Compound, Space group, System, Method, Mean atomic volume [Å³ per atom]
rubidium copper tungsten oxide RbCuWO4, I-4, +1.5% biaxial strain in the (001) plane, DFT (PBEsol), 18.9
triple perovskite Ba3NiNb2O9, -, -2.25% uniaxial strain along [11-20], r2SCAN meta-GGA, 13.4